DFT results

formula, case, theory, remark, result
tetragonal GeO2, "Al-Si pair (Al_Ge–Si_Ge), charge-state-specific ground-state geometry", HSEsol, not checked against measurements, relaxation volume of the defect with charge 0 -3.9 Å³
(101) surface of α-cristobalite SiO2 bearing 2.4 trimethylsiloxy and 2.4 OH groups per square nanometer, "N atom (in a molecule with no bond to the surface; bonded to 2 C) of intact adsorbed 1,2,4-triazole, coverage = 0.61/nm2", r2SCAN on r2SCAN+rVV10 geometries, one of several forms of this termination, "Q_Bader of N (ground state) -1.27 e; net Bader charge of the core-ionized nitrogen atom, core-hole charge included -1.12 e; change in adsorbate Bader electron population from the ground state to the core-hole state (overestimates electron transfer) 0.10"